DFT results

PBE0 gives Hf-site Zr complexed with an O vacancy (Zr_{Hf}–V_{O}) in ferroelectric orthorhombic HfO2 an Eb ((Zr_{Hf}–V_{O}) (q = +2) from Zr_{Hf} (q = 0) + V_{O} (q = +2), positive means attraction) of 0.01 eV, an Eb ((Zr_{Hf}–V_{O}) (q = +1) from Zr_{Hf} (q = 0) + V_{O} (q = +1), positive means attraction) of 0.05 eV, an Eb ((Zr_{Hf}–V_{O}) (q = 0) from Zr_{Hf} (q = 0) + V_{O} (q = 0), positive means attraction) of 0.09 eV, an Eb ((Zr_{Hf}–V_{O}) (q = -1) from Zr_{Hf} (q = 0) + V_{O} (q = -1), positive means attraction) of 0.22 eV and an Eb ((Zr_{Hf}–V_{O}) (q = -2) from Zr_{Hf} (q = 0) + V_{O} (q = -2), positive means attraction) of 0.31 eV.